Simulation summary

formula, space group, case, method, remark, highest optical phonon frequency at Γ [cm-1]
NbMo2, I4/mmm, -, DFT (PBE), without LO-TO splitting, 255
GaBNP, P3m1, -, DFT (PBEsol), without LO-TO splitting, 884
In2TeSe, -, "2D sheet, -2% in-plane uniaxial strain perpendicular to the shortest lattice vector", SevenNet-l3i5 (machine-learned potential), without LO-TO splitting, 195
hexagonal close-packed wolfram, -, -, DFT (r2SCAN), without LO-TO splitting, 216
LaRuSi, P4/nmm, -, SevenNet-0 (machine-learned potential), without LO-TO splitting, 301
Ga2Al3NAs4, I-4m2, -, GFN1-xTB (tight binding), without LO-TO splitting, 387
Na2PtO2, Immm, -2.4% isotropic strain within the (001) plane, DFT (PBE), without LO-TO splitting, 535
Al3GaN4, Pm-3m, +2.25% isotropic strain within the (001) plane, DFT (PBEsol), without LO-TO splitting, 701